Simulation summary

Crystal & Symmetry & Case & Method & Migration barrier for I⁻ by vacancies along the easiest path, by a learned potential [eV] \\
\hline
SnSiI8 & P213, #198 & ion: I, by: vacancy, charge: -1, directions: 1 & a learned potential (on structures that it relaxed and DFT didn't) & 0.54 \\